With r2SCAN+rVV10, we obtain for Ia-3 Gd2O3(110) on Pm-3m RbCaF3(110) a work of interfacial separation of 1.06 J/m², a shortest film–substrate distance of 2.23 angstrom and an interfacial dipole shift of -0.91 eV.